| crystal | case | theory | remark | result |
|---|---|---|---|---|
| Si(100)-(2×1) slab fully H-capped at the dimers, one H per dimer atom | etch step Cl(g) → Cl (on its neighbour Si), with the surface's Si-Si parted (the first reaction of Cl• near the Si-Si back bond of (*Si)2(*SiH)SiCl), 1.18 nm² supercell | RPBE//r²SCAN+rVV10 | r2SCAN+rVV10 missed its lab check on barriers; a barrierless path may exist; another bond may react more easily; its electronic state is in doubt; semilocal DFT tends to lower or remove radicals' barriers; the etchant has already bound at the start; the path was followed in a higher electronic state; the saddle may be that of another motion; without the halogen atom's spin-orbit coupling | E$_{TS}$ relative to the separated reactants -1.08 eV |
| SiOCN (amorphous, 11 at% H, model formula Si$_{40}$O$_{40}$N$_{18}$C$_{10}$H$_{14}$) | reaction Si-N + CH3OH → Si-OCH3 + H-N of one molecule with one Si-N bond, one representative 1.74 Å bond, attacked Si coordinated by 2 O and 2 N, leaving N by 3 Si at 107° and 124° to that bond | PBE0-D3(BJ) on r²SCAN+rVV10 geometries | barely checked against measurements; the glass is a bond-switching model; probably about 0.2 eV too low, to judge by coupled cluster on molecules | E(TS) − E(free molecule) − E(empty glass) 1.79 eV; activation energy E$_{a}$ from the lowest-energy pre-reaction state at the bond 2.52 eV |
| amorphous Si$_{42}$C$_{10}$O$_{64}$ cell representing H-free SiOC with 9 at.% C | reaction Si-C + HBr → Si-Br + H-C of one molecule with one Si-C bond, mean from a sample of 2 typical bonds | r²SCAN on r²SCAN+rVV10 geometries | barely checked against measurements; the glass is a bond-switching model; probably about 0.2 eV too low, to judge by coupled cluster on molecules; the molecule may have easier ways to react; the search may have missed a lower form; at some sites a higher saddle may lie on the way | E(TS) − E(free molecule) − E(empty glass) 3.08 eV; activation energy E$_{a}$ from the lowest-energy pre-reaction state at the bond 3.22 eV |
| a-Si$_{2}$N$_{2}$O slab carrying 1.7 NH$_{2}$, 3.4 OH and 3.4 NH per nm² of surface | etch step (*NH)2(*O)SiF + HCl(g) → (*NH)2SiClF + *OH (HCl breaking the Si-O back bond), at the Si initially coordinated to one F (1.59 Å), one O (1.64 Å) and two N (1.69, 1.71 Å), cleavage of its 1.64 Å bond, 1.18 nm² surface cell | rev-vdW-DF2//r²SCAN+rVV10 | r2SCAN+rVV10 missed its lab check on barriers; a higher saddle may lie on the way; its edge-sharing tetrahedra may be unusually reactive; one patch of a glass that a learned potential made; one site of one small amorphous model; the surface is metastable, as it has a lower form | E$_{TS}$ (relative to separated reactants) 0.94 eV; E$_{a}$,rev 1.09 eV |
| GeSe$_{2}$ with an amorphous structure | reaction Se-Se + HBr → Se-Br + H-Se of one molecule with one Se-Se bond, one bond chosen as typical (2.35 Å), attacked Se coordinated by 1 Se and 1 Ge, leaving Se by 1 Se and 1 Ge, angle to the bond 91° | r²SCAN+rVV10 | barely checked against measurements; a learned potential made the glass; probably about 0.2 eV too low, to judge by coupled cluster on molecules; includes a lasting rearrangement of the glass | E(TS) − E(free molecule) − E(empty glass) 1.01 eV |
| Y$_{2}$O$_{3}$ with an amorphous structure | reaction Y-O + H2 → Y-H + H-O of one molecule with one Y-O bond, for cleavage of one 2.29 Å bond selected for a low transition-state energy, where the attacked Y has 6 O neighbors and the departing O has 3 Y neighbors, with angles of 104° and 151° to the bond at that O | rev-vdW-DF2 on r²SCAN+rVV10 geometries | barely checked against measurements; a learned potential made the glass; probably about 0.2 eV too low, to judge by coupled cluster on molecules; the search is unsure in glasses with a metal; the attacked bond doesn't fully break | E(TS) − E(free molecule) − E(empty glass) 0.35 eV |
| amorphous La2Hf2O7 | reaction La-O + NH3 → La-NH2 + H-O of one molecule with one La-O bond, at one 2.41 Å bond picked for a low transition state and for a low product, with the attacked La bonded to 6 O, and the leaving O to 1 Hf and 2 La at angles of 86° and 117° to the bond | r²SCAN on r²SCAN+rVV10 geometries | barely checked against measurements; a learned potential made the glass; other bonds change too; probably about 0.2 eV too low, to judge by coupled cluster on molecules; the search is unsure in glasses with a metal; the energy may include a settling of the glass | E(TS) − E(free molecule) − E(empty glass) 0.37 eV |
| Si-rich a-SiN:H with 13 at.% H (Si$_{52}$N$_{56}$H$_{16}$ model) | reaction Si-H + HBr → Si-Br + H2 of one molecule with one Si-H bond, at one 1.5 Å bond picked for a low transition state and for a low product, with the attacked Si bonded to 1 H, 2 N and 1 Si, and the leaving H to 1 Si | r²SCAN on r²SCAN+rVV10 geometries | barely checked against measurements; the glass is a bond-switching model; probably about 0.2 eV too low, to judge by coupled cluster on molecules | E(TS) − E(free molecule) − E(empty glass) 0.35 eV; activation energy E$_{a}$ from the lowest-energy pre-reaction state at the bond 0.32 eV |
| clean Al(111) | reaction CCTBA → CO* + C11H10Co2O5* (dissociative adsorption), 1.10 nm² supercell | rev-vdW-DF2//r²SCAN+rVV10 | r2SCAN+rVV10 missed its lab check on barriers | TS energy vs. separated reactants -0.13 eV; E$_{a}$,rev 0.32 eV |
| β-Si$_{3}$N$_{4}$(10$\bar{1}$0) with 4.5 × 10¹⁴ NH$_{2}$/cm² and 4.5 × 10¹⁴ NH/cm² | etch step (*N)3SiF + HCl(g) → (*N)2SiClF + *NH (HCl breaking the Si-N back bond), cell area 1.32 nm² | HSE06-D3(BJ)//r²SCAN+rVV10 with a ωB97M-V cluster correction | r2SCAN+rVV10 missed its lab check on barriers; a higher saddle may lie on the way | E$_{TS}$ (relative to separated reactants) 0.94 eV; E$_{a}$,rev 0.44 eV |
| α-cristobalite SiO2(101) with 4.9 single silanols per nm² | etch step (*O)SiF3 + HF(g) + NH3(g) → *OH + NH3(g) + SiF4(g) (HF breaking the last Si-O back bond, with NH3 as the proton's relay), 1.63 nm² cell | HSE06-D3(BJ)//r²SCAN+rVV10 with a ωB97M-V cluster correction | r2SCAN+rVV10 missed its lab check on barriers; a barrierless path may exist; a higher saddle may lie on the way; a lower path may exist; the saddle covers only a later part of the step | E$_{TS}$ (relative to separated reactants) -0.98 eV |
| InGaZnO$_{4}$ with an amorphous structure | reaction In-O + H2 → In-H + H-O of one molecule with one In-O bond, for one 2.2 Å bond chosen for a low-energy transition state, attacked In bonded to 5 O, leaving O bonded to 2 Zn and 2 In at 103°, 104° and 105° to that bond | PBE0-D3(BJ) on r²SCAN+rVV10 geometries | barely checked against measurements; a learned potential made the glass; other bonds change too; probably about 0.2 eV too low, to judge by coupled cluster on molecules; the search is unsure in glasses with a metal; reducing the cations instead may be far more favourable; includes a lasting rearrangement of the glass | E(TS) − E(free molecule) − E(empty glass) 0.99 eV |
| B- and P-doped silica glass with B:P:Si = 3:2:14 (simulated as Si$_{28}$B$_{6}$P$_{4}$O$_{75}$) | reaction B-O + CH3OH → B-OCH3 + H-O of one molecule with one B-O bond, mean from a sample of 3 typical bonds | rev-vdW-DF2 on r²SCAN+rVV10 geometries | barely checked against measurements; the glass is a bond-switching model; probably about 0.2 eV too low, to judge by coupled cluster on molecules; at some sites the attacked bond doesn't fully break; at some sites the energy may include a settling of the glass | E(TS) − E(free molecule) − E(empty glass) 1.29 eV |
| amorphous Zn2SiO4 | reaction Zn-O + HF → Zn-F + H-O of one molecule with one Zn-O bond, mean over 2 typical bonds | r²SCAN+rVV10 | barely checked against measurements; a learned potential made the glass; probably about 0.2 eV too low, to judge by coupled cluster on molecules; the search is unsure in glasses with a metal; many such bonds gave no path; the molecule may have easier ways to react; at some sites the attacked bond doesn't fully break; at some sites a higher saddle may lie on the way | E(TS) − E(free molecule) − E(empty glass) 0.66 eV |
| phosphosilicate glass (PSG) with P:Si = 1:8 (Si$_{32}$P$_{4}$O$_{74}$ model) | reaction Si-O + CH3OH → Si-OCH3 + H-O of one molecule with one Si-O bond, one bond chosen as representative, 1.61 Å long, coordination 4 O at the attacked Si and 2 Si at the leaving O, angle at that O 162° | PBE0-D3(BJ) on r²SCAN+rVV10 geometries | barely checked against measurements; the glass is a bond-switching model; probably about 0.2 eV too low, to judge by coupled cluster on molecules | E(TS) − E(free molecule) − E(empty glass) 1.71 eV; activation energy E$_{a}$ from the lowest-energy pre-reaction state at the bond 2.12 eV |
| LaAlO$_{3}$ with an amorphous structure | reaction La-O + CH3OH → La-OCH3 + H-O of one molecule with one La-O bond, at one representative 2.64 Å La–O bond, attacked La coordinated by 7 O, leaving O by 2 Al and 1 La at 92° and 113° to that bond | PBE0-D3(BJ) on r²SCAN+rVV10 geometries | barely checked against measurements; a learned potential made the glass; other bonds change too; probably about 0.2 eV too low, to judge by coupled cluster on molecules; the search is unsure in glasses with a metal; the attacked bond doesn't fully break | E(TS) − E(free molecule) − E(empty glass) 2.09 eV; activation energy E$_{a}$ from the lowest-energy pre-reaction state at the bond 0.46 eV |